Simulation summary

crystal, symmetry, case, theory, remark, net spin moment [μB/atom]
CoAl2, P-3m1, at 8 GPa, r2SCAN, -, 0.2
Rb2MnS2, Ibam, -, PBEsol, not the ground state, 1.0